DFT results

formula & symmetry & theory & lowest optical phonon at the zone centre (negative if imaginary) [cm⁻¹] \\
\hline
β-cristobalite SiO2 & I-42d & PET-OMAD-S (machine-learned potential) & 130.5 \\